{"formula": "MgO", "sg": "Fm-3m", "case": "Na on Mg's site next to Na on Mg's site, charge 0, spin 1, about D2h symmetry, nucleus: Mg with 6 O at 2.03 to 2.12 Å, 2.05 Å from the atom with the most spin, mean of 4 alike", "xc": "DD-PBE0 on HSE06 geometries", "remark": "HSE06, which gave the structure, may spread the hole too far", "²⁵Mg quadrupolar coupling constant CQ [MHz]": -2.56, "spin-up minus spin-down electron count in the atom's Voronoi cell [electrons]": -0.004}